Q: What does r²SCAN give for silver(I) hexafluoroantimonate (AgSbF6) (space group Fm-3m)?
A: The Pugh ratio (K/G) is 5.20, the longitudinal sound velocity vL is 3.32 km s⁻¹, the shear sound velocity is 1.30 km s⁻¹, the Debye-averaged speed of sound is 1.47 km s⁻¹, the Debye temperature θD is 161 K and the κ_min is 0.45 W/m·K.

Task: estimate the r²SCAN result for Cu3Au-type NaPb3 (remark: metallic, and in good metals electrons carry most of the heat).
Answer: Pugh ratio (K/G) 4.29, longitudinal sound velocity vL 2.31 km s⁻¹, shear sound velocity 0.97 km s⁻¹, Debye-averaged speed of sound 1.10 km s⁻¹, Debye temperature θD 106 K and κ_min 0.25 W/m·K